crystal  symmetry  case  theory  remark  result
TiB2 (titanium diboride)  P6/mmm  Sn at an interstitial site (Sn_i)  optB86b-vdW on r²SCAN geometries  not checked against measurements; may not be converged with the cell's size; it pushes an atom of B off its site  Sn defect formation energy (reference: elemental bulk Sn) 13.64 eV
CdSe (cadmium selenide)  F-43m  fully relaxed (111)[1-10] shear deformation  RPBE  -  true shear stress at a shear strain of 1.4% 0.15 GPa; true shear stress at a shear strain of 3.5% 0.38 GPa; true shear stress at a shear strain of 7% 0.75 GPa; true shear stress at a shear strain of 10.5% 1.10 GPa; true shear stress at a shear strain of 14% 1.42 GPa; true shear stress at a shear strain of 17.5% 1.70 GPa
gaseous SiFBr2  -  name: dibromofluorosilyl radical  binary-encounter-Bethe (BEB) theory on Hartree-Fock orbitals with an ωB97M-V threshold  this method missed its lab check  maximum total electron-impact ionization cross section 10.9 Å²
a-In–Ga–Zn–O with cation ratio In:Ga:Zn = 1:3:2  -  O atom (bonded to 1 In and 2 Ga; 3.04 Å from the defect) at an O vacancy with one H 2.2 Å away (charge -1; as H on metal; the missing O was bonded to 3 Ga; the metals nearest to the vacant site are Ga at 1.6 Å, Ga at 1.6 Å, Ga at 2.5 Å, Ga at 3.2 Å and Ga at 3.3 Å)  r2SCAN meta-GGA  not checked against measurements; a learned potential made the glass; metals trap two of the electrons, and in HSE06 such forms are almost never as stable as charge +1; without the cell's charged background, about 0.2 eV higher per unit of positive charge; with the core hole its sign may differ  initial-state chemical shift of the O 1s binding energy from its mean in the defect-free film 0.03 eV; ΔE_B(O 1s, initial state) with respect to the same site in the defect-free cell -0.03 eV
amorphous Na2Si2O5  -  reaction Si-O + HF → Si-F + H-O of one molecule with one Si-O bond, lowest found in a search over such bonds  PBE0-D3(BJ) on r²SCAN+rVV10 geometries  the same calculation in r2SCAN+rVV10 missed its lab check on reaction energies; a learned potential made the glass; the search is unsure in glasses with a metal; the attacked bond doesn't fully break  Δ_rE relative to the infinitely separated molecule and glass, negative if exoergic -1.34 eV
BAs (boron arsenide)  F-43m  tensile loading in the [211] direction, uniaxial stress state  HSE06 on r²SCAN geometries  the same calculation in r2SCAN missed its lab check  theoretical tensile strength (estimated at the strain of the r2SCAN stress peak) 32.6 GPa
amorphous In-Zn oxide (In:Zn = 2:1)  -  H on metal at an O vacancy holding two H (charge 0)  r2SCAN meta-GGA  such values missed their lab check, which had only other elements; a learned potential made the glass; some sites aren't minima in HSE06; some sites include a lasting rearrangement of the glass  mean magnitude of the ²H quadrupolar coupling constant C_Q over 16 sites 0.055 MHz; min. absolute ²H QCC (C_Q, 16 sites) 0.034 MHz; maximum magnitude of the ²H quadrupolar coupling constant C_Q over 16 sites 0.076 MHz; site-to-site variation in the absolute ²H quadrupole coupling constant C_Q (1σ, 16 sites) 0.011 MHz; ⟨abs(C_Q)⟩ of ²H over 10 sites bonded to 2 In 0.053 MHz; mean magnitude of the nuclear quadrupole coupling constant C_Q of ²H over the 3 sites bonded to 1 In and 1 Zn 0.064 MHz
h-BN  P63/mmc  Be on B's site next to C on N's site, at the measured lattice, charge +1, spin 1/2, about Cs symmetry, nucleus: N with 3 B at 1.44 to 1.45 Å, 2.49 Å from the atom with the most spin, mean of 2 alike  HSE06 hybrid DFT  -  isotropic hyperfine parameter A_iso of ¹⁴N 4.01 MHz; nitrogen-14 anisotropic hyperfine parameter (A∥ − a)/2 2.07 MHz; ¹⁴N nuclear quadrupole coupling constant 0.25 MHz; η 0.57; Voronoi spin population of the atom 0.037 electrons; s-projected spin magnetization within the atom's PAW sphere 0.002 electrons
ordered Hf0.5Zr0.5O2  P21  Sc incorporated on the Zr sublattice (ScZr), chemically ordered alloy  HSE06 hybrid DFT  not checked against measurements  most positive stable charge 1 e; lower limit of the stable charge states -1 e
clean Ir(111) surface  -  band of the bend of CH bonded to two C, Ir and Pt (mixed with the C-C stretch of CH bonded to two C, Ir and Pt; C-C stretch of C bonded to three C and Pt; the highest in wavenumber of 5 such; one mode per cell) at the reacting site after the step Pt(MeCp)Me3 → C9H15Pt* + H* (Pt(MeCp)Me3 dissociates at a C-H bond of the ring's methyl), lateral cell size 1.0 nm²  r²SCAN+rVV10  the product may have lower forms  proportion of the band due to the named motion 33 %
(221)[1-10] Σ9 symmetric tilt grain boundary in fcc Al  -  uniaxial strain along the GB normal at 0 K with no lateral strain, 80-site bicrystal supercell, shortest dimension 5.6 Å, 14 Å between GBs, E_cut = 450 eV, zero strain at the clean bicrystal length, positive in tension  DFT (PBEsol)  a rearranged structure's, as it has already given way in part  normal stress at 21% elongation 8.5 GPa; normal stress at 24% elongation 9.3 GPa; normal stress at 24.75% elongation 7.9 GPa; normal stress at 25.5% elongation 8.2 GPa
OH-terminated amorphous SiO2 (4.1 OH nm⁻²)  -  O atom (in C2H7O3Si; bonded to C and Si) of the adsorbed product of the step O-Si(OMe)3* + H2O → O-Si(OH)(OMe)2* + MeOH (earlier: Si(OMe)4 binds at O-H and loses OMe as MeOH), areal coverage of 0.69 per square nanometer  PBEsol ΔSCF on r²SCAN+rVV10 geometries  its lab check passed, but had no case like this; one small patch, and a learned potential made the glass; the surface is metastable, as it has a lower form; the product may have lower forms  E_B(O 1s) (adsorbate-free surface E_vac = 0, calibrated to one experimental line) 538.09 eV; O 1s core-level shift with respect to the substrate line -0.07 eV
rock salt ZnO with Se on 8.33% of the anion sites  -  Zn48O44Se4 supercell, zero stress  HSE06 on r²SCAN+rVV10 geometries  the same calculation in r2SCAN+rVV10 missed its lab check  ΔE relative to wurtzite 330.6 meV per formula unit
SiBr4 + CH3SH → SiBr3SCH3 + HBr TS (protolysis, gas phase)  -  S = 0 pathway  ωB97X-D3(BJ)  -  breaking Si–Br bond length 2.85 Å; Mayer bond order for the Si-Br bond being cleaved 0.47; breaking H–S bond length 1.46 Å; Mayer bond order for the H-S bond being cleaved 0.67; length of the developing silicon–sulfur bond 2.22 Å; Mayer bond order of the forming Si-S bond 0.90
zinc blende Si0.5Ge0.5  F-43m  Cd incorporated on the Si sublattice (CdSi), an ordered alloy, charge -1, spin 1/2, about Cs symmetry, nucleus: Ge with 3 Si at 2.36 to 2.39 Å and 1 Cd at 2.52 Å, 4.14 Å from the atom with the most spin, mean of 2 alike  PBEsol on HSE06 geometries  sensitive to the k-mesh  Voronoi spin population of the atom 0.031 electrons
a-In–Ga–Zn–O with cation ratio In:Ga:Zn = 1:1:2  -  Zn atom (bonded to 4 O at 1.91 to 2.06 Å) (the higher in coupling of 2 such), quenched structure 7, no defects  HSE06 on r²SCAN geometries  such values missed their lab check; a learned potential made the glass  ⁶⁷Zn NMR quadrupolar coupling parameter C_Q 31.3 MHz
TiTaN2  I41/amd  H migration by the interstitial mechanism, at the highest saddle for diffusion in three dimensions, H next to 1 Ti and 1 Ta and 2 N  r2SCAN meta-GGA  the real crystal is probably full of vacancies, unlike this ideal one  Bader charge on H -0.35 e; H Bader volume 3.2 Å^3
migration of atomic nitrogen out toward the stepped (10-15) face of ruthenium  -  nitrogen at 1.0 atoms per nm², moving from its lowest energy minimum at depths of 2.15 to 4.3 Å to its lowest at depths up to 2.15 Å  BEEF-vdW on rescaled rev-vdW-DF2 geometries  the same calculation in rev-vdW-DF2 missed its lab check  overall energy barrier without zero-point correction 1.01 eV
Cu2Al3  P-3m1  antisite disorder, long-range order parameter 0.75, where 1 is ordered and 0 random  LDA on PBEsol geometries  a cell changed shape, which a film might not allow  Fermi-level DOS per atom 0.30 states/(eV atom); total energy per atom referenced to the perfect lattice 0.074 eV/atom
bimolecular gas-phase exchange In(C2H5)Cl2 + Zn(C2H5)2 → In(C2H5)2Cl + Zn(C2H5)Cl  -  -  CCSD(T)//ωB97X-D3(BJ)  not checked against measurements  ΔH of reaction at 298 K -35.0 kJ/mol
an interstitial O2 molecule in amorphous In-Zn oxide (In:Zn = 1:1)  -  -  HSE06 hybrid DFT  a learned potential made the glass; not checked against measurements, and a related check on crystals missed  (0/-2) transition level SD over void-adjacent sites 0.19 eV; (0/-1) transition level SD over void-adjacent sites 0.30 eV
IrAl  Pm-3m  interstitial Br diffusion, Br2 atmosphere at 1 bar, treated as a dilute solid solution with no compound precipitation  PBEsol + harmonic transition-state theory on rescaled r²SCAN geometries and vibrations  not checked against measurements; the real crystal is probably full of vacancies, unlike this ideal one; the small cell strains the interstitial, raising its energy; the small cell strains the saddle, raising its energy  base-10 logarithm of the permeability in atoms per meter per second at 100 °C -133.7; base-10 logarithm of the permeability in atoms per meter per second at 400 °C -66.4; base-10 logarithm of the permeability in atoms per meter per second at 800 °C -35.2
amorphous ternary oxide containing indium and gallium in a mole ratio of 1 to 1  -  Ga atom (neighbours O at 1.87, 1.88, 1.88, 1.93 and 2.11 Å; nearest metal Ga at 3.12 Å; 5.09 Å from the defect) at an O vacancy with one H 3.4 Å away (charge 0; as H on metal; the missing O was bonded to 3 In and 1 Ga; the metals nearest to the vacant site are In at 1.6 Å, Ga at 2.2 Å, In at 2.3 Å, In at 3.3 Å and Ga at 3.6 Å)  LAK on r²SCAN geometries  a learned potential made the glass; this form is never the stable one in HSE06  s-projected atomic spin population (PAW sphere) 0.001 electrons; p-projected spin density integrated over the atomic PAW sphere 0.002 electrons; local d spin magnetization in the PAW sphere 0.001 electrons
oxygen vacancy near the interface of (1-100)-oriented GaN with SiO2  -  at a depth of 5.4 Å in amorphous SiO2 from interface 1, 2-fold coordinated by Si  HSE06 hybrid DFT  one site in one model  spin-only total magnetic moment of the supercell, charge state 0 0.00 μB; nearest Si–Si spacing across the vacancy for q = 0 2.39 Å